First-principles data

HfWN2 in P-6m2, (11-20) surface plane, t_film = 7.4 Å
functional: DFT (PBE)
specific surface energy: 1.70 J/m²

MgSn3O4 in I4mm, sheet, 1 layer
functional: vdW-DF-C09
theoretical smallest direct gap: 2.764 eV